Calculated properties

- orthorhombic NiTiB (Cmcm, orthorhombic), compare: mixture: PBE against the same mixture formation energy from competing phases (GGA-PBE) 65 meV per atom
- HfZr3 (Pm-3m), compare: mixture: PBE against the same mixture formation energy from competing phases (GGA-PBE) 69 meV per atom
- orthorhombic Rh4As (Cmmm, orthorhombic), compare: mixture: PBE against the same mixture formation energy from competing phases (GGA-PBE) 181 meV per atom